First-principles data

Crystal; Symmetry; System; Method; Remark; Surface energy [J/m2]
AgCuZnSnTe4; I-4; (101) surface; r2SCAN+rVV10; -; 0.5
Ni₂PtSi₆ (0 0 1) surface; C2/c, #15; no spin; r2SCAN; -; 1.0
ErV₁₇B₃₆ (0001) surface; P6/mmm, #191; -; r2SCAN; -; 2.5
Gd₈MnGa₇O₂₄ (1 1 1̄) surface; P2₁/c, #14; -; r2SCAN; -; 1.5
V₅Mn₄Fe₂ (1 0 2) surface; I4/mmm, #139; -; r2SCAN; -; 2.5
MnGa₃Nb₁₂O₃₅F (1 1 0) surface; P1, #1; -; r2SCAN; -; 0.7
CaB₃N (1 1 0) surface; P2₁/c, #14; -; r2SCAN; -; 1.6
IrPtCu2Be4; I4/mmm; (001) surface; r2SCAN; -; 2.1
CuRhO2; P63/mmc; (21-30) surface; r2SCAN+U; -; 1.5
SrLa₃Cr₂Ru₂O₁₂ (0 1 0) surface; P1, #1; -; r2SCAN; -; 1.4
IrPtAlSi₃ (011̄5) surface; R3m, #160; -; r2SCAN; -; 1.4
MoGaAl (1 1 2) surface; I4₁/amd, #141; -; r2SCAN; -; 2.2
Ti₂Cu₂P₃ (011̄5) surface; R3̄m, #166; -; r2SCAN; -; 0.7
HfN₂ (2 1 1) surface; Pa3̄, #205; -; r2SCAN; perhaps lowered by a distortion; 1.0
Tl₆Ti₂O₇ (101̄0) surface; R3̄, #148; -; r2SCAN+rVV10; -; 0.4
Ti₂O (1 1 1) surface; Pnnm, #58; -; r2SCAN; -; 2.0
kesterite Ag₂ZnSiSe₄ (1 1 0) surface; -; -; r2SCAN; -; 0.5
Ti₂Pd₅ (3 1 1̄) surface; C2/c, #15; -; r2SCAN; -; 1.9
CsWS3; C2/m; (001) surface; r2SCAN+rVV10; -; 0.1
RaB₂O₄ (0001) surface; R3c, #161; -; r2SCAN+rVV10; -; 0.4
LiCd₈Be₆AlTe₁₆ (1 1 2) surface; P4̄, #81; -; r2SCAN+rVV10; -; 0.4
NiAl6TiO12; R-3; (3-2-12) surface; r2SCAN; -; 1.8
delafossite CuAlO2; R-3m; (01-12) surface; PBEsol; -; 1.0
AgAlO2; Pna21; (210) surface; r2SCAN; may be polar; 1.3